First-principles data

crystal; system; functional; remark; Ea for diffusion (highest transition state on the easiest route through the glass vs. the most stable site) [eV]
amorphous-phase LaAlO3; one Kr atom, at one cell's bottleneck, in a ring of 2 Al, 2 La and 4 O atoms, centred 2.11 Å from the nearest atom of the undisturbed glass, closest contact Kr to O 2.54 Å; PBE0-D3(BJ) on r²SCAN+rVV10 geometries; "not checked against measurements; a learned potential made the glass; bonds of the glass change; a lower path may be missing; the energy may include a settling of the glass"; 2.96